{"compound": "orthorhombic nickel silicide (NiSi)", "space_group": "Pnma", "system": "random substitution of nickel by iridium, 12.0 per 100 lattice sites, or 24% of the Ni sites", "method": "DFT-PBEsol", "closest Ir···Ir contact [Å]": 2.75, "minimum interatomic distance r_min for Ir-Ni pairs [Å]": 2.65, "minimum interatomic distance r_min for Ir-Si pairs [Å]": 2.30, "closest Ni···Ni contact [Å]": 2.61, "minimum interatomic distance r_min for Ni-Si pairs [Å]": 2.20, "closest Si···Si contact [Å]": 2.56}